Computed values

Crystal, Space group, Theory, Result
BeCu2SiS4, Amm2, r2SCAN meta-GGA, conduction-band effective mass 0.32 m_0
BaCdBiH, No. 129, mTASK, strong-absorption onset (α = 10 μm⁻¹) 2.417 eV; 589 nm reflectivity 32.78 %; index of refraction at 589 nm 3.677; optical constant k at λ = 589 nm 0.079; index of refraction at 193 nm 0.727; optical constant k at λ = 193 nm 1.710